At the r²SCANh level, PdMn5S8 (space group No. 216) shows a formation energy from the elements of -0.84 eV atom⁻¹.
At the r²SCAN+rVV10 level, ordered BeTe0.6Se0.4 (space group No. 119) shows a formation energy from the elements of -0.62 eV atom⁻¹.
At the r²SCAN+D4 level, RhSbSe (space group No. 198) shows a formation energy from the elements of -0.65 eV atom⁻¹.
According to r²SCAN+rVV10, stannite CdCu2SiTe4 has a formation energy from the elements of -0.20 eV atom⁻¹.
At the r²SCAN+rVV10 level, AlGe2As (space group I-42d) shows a formation energy from the elements of -0.01 eV atom⁻¹.
At the r2SCAN level, ordered InSb0.875As0.125 (space group No. 216) shows a formation energy from the elements of -0.26 eV atom⁻¹.
According to r2SCAN, Al3Mn (space group No. 194) has a formation energy from the elements of -0.09 eV atom⁻¹. Measurements on Al3Mn (phase not stated) find a formation enthalpy of -15.3 kcal/mol (298 K).
According to revTPSS, Ag3Pd4 (space group No. 166) has a formation energy from the elements of -0.05 eV atom⁻¹.
At the r2SCAN level, Cd7Au3 (space group No. 12) (NSP calculation) shows a formation energy from the elements of -0.13 eV atom⁻¹.
At the r2SCAN level, Fe3Ge (space group No. 221) shows a formation energy from the elements of -0.08 eV atom⁻¹.
At the r2SCAN level, AlMoZr (space group No. 38) shows a formation energy from the elements of -0.37 eV atom⁻¹.
At the r2SCAN level, SnK2Se3 (space group No. 2) shows a formation energy from the elements of -1.05 eV atom⁻¹.
According to r2SCAN, CrNaSe2 (space group No. 166) has a formation energy from the elements of -1.10 eV atom⁻¹.
At the r²SCAN+rVV10 level, ZnBiCsTe3 (space group No. 63) shows a formation energy from the elements of -0.69 eV atom⁻¹.
According to r²SCAN+rVV10, HgReTi2 (space group No. 225) has a formation energy from the elements of -0.17 eV atom⁻¹.
At the r²SCAN+U level, PdNb2O6 (space group C2/c) shows a formation energy from the elements of -2.30 eV atom⁻¹.